First-principles data

formula & space group & system & method & result \\
\hline
(100) TiPtSiGe surface & #31 & film 7.2 angstroms in thickness & DFT-PBE & density of states within about 0.2 eV of the Fermi energy 0.772 states/eV per atom \\
LaCuAl$_3$ & - & (100)-oriented film, thickness ~8 Å, Ni replacing the outermost Cu atoms & r²SCAN+rVV10 & density of states within about 0.2 eV of the Fermi energy 0.637 states/eV per atom \\
(001) cubic ZrC surface & - & film 14.1 angstroms in thickness & DFT-PBEsol & density of states within about 0.2 eV of the Fermi energy 0.135 states/eV per atom \\
(110) CoAgAl$_2$ surface & #123 & film 6.0 angstroms in thickness & DFT (LDA) & density of states within about 0.2 eV of the Fermi energy 0.778 states/eV per atom \\
(010) ordered Hf$_{1.5}$Ti$_{0.5}$N surface & #38 & film 7.5 angstroms in thickness & revPBE & density of states within about 0.2 eV of the Fermi energy 0.860 states/eV per atom \\
InCu3O2 & R-3m & - & DFT-PBEsol & density of states within about 0.2 eV of the Fermi energy 0.076 states/eV per atom; Voigt–Reuss–Hill shear modulus 9.81 GPa; VRH Young's modulus 27.85 GPa; elastic constant C$_{11}$ 76.61 GPa; elastic constant C$_{12}$ 40.65 GPa; elastic constant C$_{13}$ 51.19 GPa \\
TaMo4 & R-3m & (0001) surface, 13.7 Å film & DFT-PBE & density of states within about 0.2 eV of the Fermi energy 0.718 states/eV per atom \\
(100) rutile WO$_2$ surface & #136 & film 7.5 angstroms in thickness & DFT-PBE & density of states within about 0.2 eV of the Fermi energy 0.370 states/eV per atom \\